Simulation summary

GaPbTi2Zr2 in No. 107 / DFT (PBEsol) (remark: without LO-TO splitting) / maximum zone-center phonon frequency (no LO-TO splitting): 267 cm⁻¹
CrBa2SbO6 in No. 225, +1.5% biaxial strain in the (111) plane / PET-OMat-S (machine-learned potential) (remark: without LO-TO splitting) / maximum zone-center phonon frequency (no LO-TO splitting): 689 cm⁻¹
Ba4N2HI in No. 166 / DFT (r2SCAN) (remark: without LO-TO splitting) / maximum zone-center phonon frequency (no LO-TO splitting): 714 cm⁻¹
PtRuZrSc in No. 216 / PET-OMat-S (machine-learned potential) (remark: without LO-TO splitting) / maximum zone-center phonon frequency (no LO-TO splitting): 234 cm⁻¹
Sn5Ge2Si3 in R3m, at 2 GPa / DFT (PBEsol) (remark: without LO-TO splitting) / maximum zone-center phonon frequency (no LO-TO splitting): 373 cm⁻¹
AlCuNiTi in No. 216 / DFT (PBEsol) (remark: without LO-TO splitting) / maximum zone-center phonon frequency (no LO-TO splitting): 313 cm⁻¹
Ti2GeC in No. 160 / DFT (r2SCAN) (remark: without LO-TO splitting) / maximum zone-center phonon frequency (no LO-TO splitting): 632 cm⁻¹
delafossite ScCuO2 in R-3m, -0.8% uniaxial strain along [1-100] / r2SCAN+D3(BJ)-ATM (remark: without LO-TO splitting) / maximum zone-center phonon frequency (no LO-TO splitting): 708 cm⁻¹
Ti4MoWAl6 in C2/m, +1.6% uniaxial strain along [010] / hybrid DFT (HSE06) (remark: without LO-TO splitting) / maximum zone-center phonon frequency (no LO-TO splitting): 359 cm⁻¹
stibnite-type Bi2S3, +1.5% biaxial strain in the (100) plane, other dimensions held / MACE-MPA-0+D3(BJ) (machine-learned potential) (remark: without LO-TO splitting) / maximum zone-center phonon frequency (no LO-TO splitting): 295 cm⁻¹
Mg2In3 in R-3m / hybrid DFT (HSE06) (remark: without LO-TO splitting) / maximum zone-center phonon frequency (no LO-TO splitting): 226 cm⁻¹
ZrPt2S2Se4 in C2/m / rVV10 (remark: without LO-TO splitting) / maximum zone-center phonon frequency (no LO-TO splitting): 296 cm⁻¹